First-principles data

tetragonal NaAlTe2 (I-42d) was studied in r2SCAN+rVV10, where its E_form equals -0.8 eV/atom.

Cs8TeSe3 (Pm-3m) was studied in HSE06 hybrid DFT, where its computed band-gap energy equals 2.6 eV.

Within PBEsol+DMFT at 600 K with a fixed double counting, MnCoSi2 (P21) (double counting: fixed, bands: pbesol, kelvin: 600) is found to have a magnetic-ion PDOS normalized to the total DOS at the poorer DMFT gap edge (0 when the gap is absent or determined by a wide band) of 0.00 %.

SnSbTe (P-3m1) was studied in r2SCAN+rVV10, where its E_form equals -0.2 eV/atom.

Within r2SCAN meta-GGA, monoclinic MgHf3Mo (C2/m) is found to have an E_form of 0.0 eV/atom.

Within r2SCAN meta-GGA, AlRuO4 (I41md) is found to have a mass density of 5.44 g/cm³, an E_compound − E_competing phases of -11 meV/atom and an atomisation energy per atom of 5.53 eV/atom.

Within r2SCAN+U, tetragonal Li2V3O5 (P4_1) is found to have a maximum on-site magnetic moment of 1.97 μ_B, a spontaneous magnetization of 0.00 T and an energy change from FM to the most stable non-FM ordering of -179 meV per magnetic atom.

Mo2O2BrCl5 (P21) was studied in PBEsol+DMFT at 600 K, paramagnetic, where its largest equal-time local moment along one axis in DMFT equals 1.74 μ_B, its largest long-lived local moment of the paramagnet along a single axis from dynamical mean-field theory equals 0.93 μ_B and its DMFT band gap in the paramagnetic phase equals 1.1 eV.